| crystal | system | theory | remark | result |
|---|---|---|---|---|
| NH3/Mo5Si3(110) adlayer system with Si termination | surface cell area 1.01 nm² | r²SCAN+rVV10//rev-vdW-DF2 | not checked against measurements | mean adsorption energy per adsorbate (negative if bound) (1.0 per nm²) -1.01 eV; mean adsorption energy per adsorbate (negative if bound) (2.0 per nm²) -0.95 eV; mean adsorption energy per adsorbate (negative if bound) (3.0 per nm²) -0.89 eV; mean adsorption energy per adsorbate (negative if bound) (4.0 per nm²) -0.68 eV; mean adsorption energy per adsorbate (negative if bound) (5.0 per nm²) -0.51 eV |
| overlayer of CH3 species on the ScSi(010) slab terminated by both Sc and Si atoms (bulk axes c < a < b) | surface cell area 1.16 nm² | rev-vdW-DF2 | not checked against measurements | mean adsorption energy per adsorbate (negative if bound) (0.9 per nm²) -2.32 eV; mean adsorption energy per adsorbate (negative if bound) (3.4 per nm²) -2.35 eV; mean adsorption energy per adsorbate (negative if bound) (5.2 per nm²) -2.17 eV; mean adsorption energy per adsorbate (negative if bound) (6.9 per nm²) -2.07 eV; mean adsorption energy per adsorbate (negative if bound) (8.6 per nm²) -1.87 eV; mean adsorption energy per adsorbate (negative if bound) (13.8 per nm²) -1.21 eV |
| overlayer of CO on Si-terminated C54-phase TiSi2(111) | surface cell area 1.36 nm² | optB88-vdW//rev-vdW-DF2 | not checked against measurements | mean adsorption energy per adsorbate (negative if bound) (0.7 per nm²) -1.28 eV; mean adsorption energy per adsorbate (negative if bound) (2.2 per nm²) -1.24 eV; mean adsorption energy per adsorbate (negative if bound) (4.4 per nm²) -1.14 eV; mean adsorption energy per adsorbate (negative if bound) (6.6 per nm²) -0.94 eV |
| CH3/t-MoSi2(112), Si-terminated surface | surface cell area 1.24 nm² | RPBE//rev-vdW-DF2 | not checked against measurements; the surface itself rearranges; may be far too high, as forms that rebuild the surface were set aside | mean adsorption energy per adsorbate (negative if bound) (11.3 per nm²) -1.18 eV; mean adsorption energy per adsorbate (negative if bound) (12.1 per nm²) -0.97 eV |
| CH2CHCHCH2 overlayer on Rh(111) | surface cell area 1.01 nm² | RPBE//rev-vdW-DF2 | - | mean adsorption energy per adsorbate (negative if bound) (1.0 per nm²) -0.99 eV; mean adsorption energy per adsorbate (negative if bound) (2.0 per nm²) -0.87 eV; mean adsorption energy per adsorbate (negative if bound) (3.0 per nm²) -0.68 eV; mean adsorption energy per adsorbate (negative if bound) (4.0 per nm²) 0.02 eV |
| CO overlayer on Ru(10-15) | surface cell area 1.35 nm² | r²SCAN+rVV10//rev-vdW-DF2 | - | mean adsorption energy per adsorbate (negative if bound) (15.5 per nm²) -1.67 eV |
| Si-terminated TiSi(210) (unit cell with b < c < a) with an adsorbed layer of C6H6 | surface cell area 0.97 nm² | RPBE//rev-vdW-DF2 | not checked against measurements | mean adsorption energy per adsorbate (negative if bound) (1.0 per nm²) 0.21 eV; mean adsorption energy per adsorbate (negative if bound) (2.1 per nm²) 0.27 eV; mean adsorption energy per adsorbate (negative if bound) (3.1 per nm²) 0.30 eV; mean adsorption energy per adsorbate (negative if bound) (4.1 per nm²) 0.32 eV |
| an adlayer of tmeda on Al/Co-terminated CoAl(110) | 1.6 nm² cell, tmeda: tetramethylethylenediamine | optB88-vdW//rev-vdW-DF2 | not checked against measurements | mean adsorption energy per adsorbate (negative if bound) (0.6 per nm²) -1.56 eV; mean adsorption energy per adsorbate (negative if bound) (1.3 per nm²) -1.45 eV; mean adsorption energy per adsorbate (negative if bound) (1.9 per nm²) -1.23 eV |
| CO overlayer on Co(0001) | surface cell area 0.85 nm² | rev-vdW-DF2 | not checked against measurements | mean adsorption energy per adsorbate (negative if bound) (14.1 per nm²) -1.51 eV |
| AlCl overlayer on Ni(111) | surface cell area 0.85 nm² | optB88-vdW//rev-vdW-DF2 | not checked against measurements; lies above a mixture of thinner and denser layers in rev-vdW-DF2 | mean adsorption energy per adsorbate (negative if bound) (2.4 per nm²) -2.93 eV |
| NH3 overlayer on Mo(321) | surface cell area 1.11 nm² | rev-vdW-DF2 | at best metastable in rev-vdW-DF2 | mean adsorption energy per adsorbate (negative if bound) (9.0 per nm²) -0.65 eV |
| an adlayer of CH3 on Al/Sc-terminated Al3Sc(111) | 1.16 nm² cell | rev-vdW-DF2 | not checked against measurements | mean adsorption energy per adsorbate (negative if bound) (0.9 per nm²) -2.17 eV; mean adsorption energy per adsorbate (negative if bound) (3.4 per nm²) -2.19 eV; mean adsorption energy per adsorbate (negative if bound) (5.2 per nm²) -2.11 eV; mean adsorption energy per adsorbate (negative if bound) (6.9 per nm²) -2.06 eV; mean adsorption energy per adsorbate (negative if bound) (8.6 per nm²) -1.95 eV; mean adsorption energy per adsorbate (negative if bound) (10.3 per nm²) -1.88 eV |
| NO adsorbed on Al/Ni-terminated NiAl(110) | surface cell area 0.94 nm² | RPBE//rev-vdW-DF2 | not checked against measurements | mean adsorption energy per adsorbate (negative if bound) (17.0 per nm²) -0.31 eV |
| NO adsorbed on Hf/N-terminated HfN(100) | surface cell area 1.03 nm² | optB88-vdW//rev-vdW-DF2 | not checked against measurements; the surface itself rearranges | mean adsorption energy per adsorbate (negative if bound) (5.8 per nm²) -2.91 eV; mean adsorption energy per adsorbate (negative if bound) (6.8 per nm²) -2.72 eV |
| overlayer of C2H4 on Si-terminated MnP-type RhSi(011) (axes b < a < c) | surface cell area 1.58 nm² | RPBE//rev-vdW-DF2 | not checked against measurements; lies above a mixture of thinner and denser layers in rev-vdW-DF2 | mean adsorption energy per adsorbate (negative if bound) (1.9 per nm²) -0.44 eV; mean adsorption energy per adsorbate (negative if bound) (2.5 per nm²) -0.29 eV; mean adsorption energy per adsorbate (negative if bound) (3.8 per nm²) -0.20 eV |
| an adlayer of CO on Al-terminated RuAl(100) | 1.07 nm² cell | RPBE//rev-vdW-DF2 | not checked against measurements; lies above a mixture of thinner and denser layers in rev-vdW-DF2 | mean adsorption energy per adsorbate (negative if bound) (1.9 per nm²) -0.34 eV |
| CH3/CoSi2(111) adlayer system with Si termination | surface cell area 1.12 nm² | optB88-vdW//rev-vdW-DF2 | not checked against measurements; the surface itself rearranges; at best metastable in rev-vdW-DF2; a forced packing, past saturation; the thin slab's top layer has slid | mean adsorption energy per adsorbate (negative if bound) (11.7 per nm²) -1.63 eV |
| CO adsorbed on Ni/Si-terminated NiSi(111) | surface cell area 1.16 nm² | r²SCAN+rVV10//rev-vdW-DF2 | not checked against measurements | mean adsorption energy per adsorbate (negative if bound) (0.9 per nm²) -1.31 eV; mean adsorption energy per adsorbate (negative if bound) (3.5 per nm²) -1.44 eV; mean adsorption energy per adsorbate (negative if bound) (5.2 per nm²) -1.43 eV; mean adsorption energy per adsorbate (negative if bound) (6.9 per nm²) -1.23 eV; mean adsorption energy per adsorbate (negative if bound) (8.6 per nm²) -1.10 eV; mean adsorption energy per adsorbate (negative if bound) (10.4 per nm²) -0.95 eV |
| an adlayer of CH3 on Si-terminated HfSi(210) (axes b < c < a) | 1.07 nm² cell | optB88-vdW//rev-vdW-DF2 | not checked against measurements | mean adsorption energy per adsorbate (negative if bound) (10.3 per nm²) -1.64 eV; mean adsorption energy per adsorbate (negative if bound) (11.2 per nm²) -1.57 eV |
| an adlayer of AlF on Al-terminated Al3Ta(110) | 1.4 nm² cell | r²SCAN+rVV10//rev-vdW-DF2 | not checked against measurements; lies above a mixture of thinner and denser layers in rev-vdW-DF2 | mean adsorption energy per adsorbate (negative if bound) (2.2 per nm²) -2.13 eV; mean adsorption energy per adsorbate (negative if bound) (4.3 per nm²) -2.18 eV |
| CH2CHCHCH2 overlayer on Ir(211) | surface cell area 1.09 nm² | RPBE//rev-vdW-DF2 | - | mean adsorption energy per adsorbate (negative if bound) (0.9 per nm²) -2.25 eV; mean adsorption energy per adsorbate (negative if bound) (1.8 per nm²) -2.18 eV; mean adsorption energy per adsorbate (negative if bound) (2.7 per nm²) -1.61 eV; mean adsorption energy per adsorbate (negative if bound) (3.7 per nm²) -0.92 eV |
| PF3/NiSi2(111) adlayer system with Si termination | surface cell area 1.15 nm² | rev-vdW-DF2 | not checked against measurements; at best metastable in rev-vdW-DF2 | mean adsorption energy per adsorbate (negative if bound) (0.9 per nm²) -0.01 eV |
| an adlayer of PF3 on Pt(111) | 1.29 nm² cell | RPBE//rev-vdW-DF2 | a forced packing, past saturation | mean adsorption energy per adsorbate (negative if bound) (6.2 per nm²) -0.10 eV; mean adsorption energy per adsorbate (negative if bound) (7.0 per nm²) 0.31 eV |
| NO adsorbed on Al/Rh-terminated RhAl(110) | surface cell area 1.01 nm² | rev-vdW-DF2 | not checked against measurements; at best metastable in rev-vdW-DF2; lies above a mixture of thinner and denser layers in rev-vdW-DF2 | mean adsorption energy per adsorbate (negative if bound) (12.9 per nm²) -1.33 eV |
| adlayer of cod on Al-terminated θ-CuAl2(001) | 1.46 nm² cell, cod: 1,5-cyclooctadiene | rev-vdW-DF2 | not checked against measurements; a forced packing, past saturation | mean adsorption energy per adsorbate (negative if bound) (3.4 per nm²) -1.00 eV; mean adsorption energy per adsorbate (negative if bound) (5.5 per nm²) 2.01 eV |
| an adlayer of tmeda on Co/Si-terminated CoSi(100) | 1.56 nm² cell, tmeda: tetramethylethylenediamine | rev-vdW-DF2 | not checked against measurements; lies above a mixture of thinner and denser layers in rev-vdW-DF2 | mean adsorption energy per adsorbate (negative if bound) (1.9 per nm²) -1.47 eV |
| CO adsorbed on Ru/Si-terminated CsCl-type RuSi(110) | surface cell area 0.97 nm² | rev-vdW-DF2 | not checked against measurements | mean adsorption energy per adsorbate (negative if bound) (12.3 per nm²) -1.04 eV |
| NO adlayer/ε-TaN(10-11) (N-terminated) | surface cell area 1.12 nm² | rev-vdW-DF2 | not checked against measurements; the surface itself rearranges; at best metastable in rev-vdW-DF2 | mean adsorption energy per adsorbate (negative if bound) (6.3 per nm²) -3.00 eV |
| CO/TaSi2(10-12) adlayer system with Si termination | surface cell area 1.53 nm² | rev-vdW-DF2 | not checked against measurements; lies above a mixture of thinner and denser layers in rev-vdW-DF2 | mean adsorption energy per adsorbate (negative if bound) (7.9 per nm²) -1.01 eV |
| an adlayer of NO on Si-terminated tetragonal WSi2(112) | 1.24 nm² cell | optB88-vdW//rev-vdW-DF2 | not checked against measurements; the surface itself rearranges | mean adsorption energy per adsorbate (negative if bound) (3.2 per nm²) -2.92 eV; mean adsorption energy per adsorbate (negative if bound) (4.8 per nm²) -2.92 eV |
| CO-covered Si-terminated IrSi(011) (cell axes b < a < c) | surface cell area 1.57 nm² | RPBE//rev-vdW-DF2 | not checked against measurements; the surface itself rearranges; a forced packing, past saturation | mean adsorption energy per adsorbate (negative if bound) (14.0 per nm²) -0.08 eV |
| CO overlayer on W(110) | surface cell area 1.14 nm² | optB88-vdW//rev-vdW-DF2 | - | mean adsorption energy per adsorbate (negative if bound) (14.1 per nm²) -1.73 eV |